DFT results

| Formula | Space group | System | Method | Result |
|---|---|---|---|---|
| AuCrO2 | R-3m | - | DFT-PBEsol | net magnetic moment μ 0.00 Bohr magnetons per atom |
| cubic Ni-Ga compound Ni7Ga | Fm-3m, #225 | - | DFT-PBE | bulk modulus B_0 189 GPa |
| triclinic cesium potassium nickel oxide (Cs4K2Ni2O7) | P-1, #2 | - | r2SCAN+rVV10 | V/N 20.3 Å³/atom |
| tetragonal BaK2SiO4 | I4/mcm, #140 | compare: mixture | PBE against the same mixture | ΔE_PBE vs. competing-phase mixture 54 meV atom⁻¹ |
| rhombohedral RbFeCl4 (rubidium tetrachloroferrate(III)) | R-3m, #166 | - | r2SCAN+U+rVV10 | maximum local magnetic moment 3.94 μ_B; magnetisation μ_0M 0.00 T; FM stabilisation energy against the most favourable competing order -207.3 meV per magnetic atom |
| orthorhombic rubidium iron oxide (Rb2FeO3) | Cmcm, #63 | - | r2SCAN+U | computed minimum vertical gap between the valence and conduction bands 0.47 eV |
| tetragonal cesium sodium manganese bromide (Cs2NaMnBr6) | I4/mmm, #139 | - | r2SCAN+U | maximum local magnetic moment 4.07 μ_B; magnetisation μ_0M 0.14 T; absolute DOS spin polarization at E_F 100 %; FM stabilisation energy against the most favourable competing order 13 meV per magnetic atom |
| rhombohedral TlMgC2O6 | R-3, #148 | - | DFT-r2SCAN | maximum local magnetic moment 0.23 μ_B; magnetisation μ_0M 0.00 T; FM stabilisation energy against the most favourable competing order -16 meV per magnetic atom |
| cubic Na3PO4 (tribasic sodium phosphate) | P-43m, #215 | - | DFT-r2SCAN | V/N 13.4 Å³/atom |
| FeBe2H6 | Fm-3m | - | DFT-PBE | formation enthalpy 0.10 eV per atom |
| triclinic KAgI2O6 | P-1, #2 | - | DFT-r2SCAN | V/N 20.9 Å³/atom |
| cubic Lu-Ir-Al compound LuIr2Al | Fm-3m, #225 | NSP calculation | DFT-r2SCAN | formation enthalpy -0.92 eV per atom |
| Ni3Se2S | P63/mmc | - | DFT-r2SCAN | D_calc 6.55 g/cc; E_hull (compound itself excluded from the hull) 14 meV atom⁻¹; atomisation energy per atom 4.04 eV per atom |
| tetragonal lanthanum magnesium antimonide (LaMgSb) | I4/mmm, #139 | - | DFT-r2SCAN | formation enthalpy -0.95 eV per atom |
| orthorhombic sodium lanthanum technetium oxide (NaLaTc2O6) | Pmn2_1, #31 | kelvin: 600 | PBEsol+DMFT on the frontier bands at 600 K, paramagnetic | E_g (paramagnetic, frontier-band DMFT) 1.5 eV; long-lived local moment from DMFT on the frontier bands 2.9 μ_B; instantaneous local magnetic moment along one axis from DMFT on the frontier bands 2.9 μ_B |
| orthorhombic holmium manganese gallium germanide (HoMn6GaGe5) | Cmm2, #35 | - | DFT-r2SCAN | D_calc 7.69 g/cc; E_hull (compound itself excluded from the hull) 46 meV atom⁻¹; total density of states (TDOS) at E_F 0.44 per eV per atom |